DFT results

GGA-PBEsol run on Co₄P₂RhSr (Immm, No. 71) finished: vL (polycrystal) = 5.973 km s⁻¹, isotropic aggregate VS = 3.367 km s⁻¹, Debye temperature from elastic constants = 468.7 K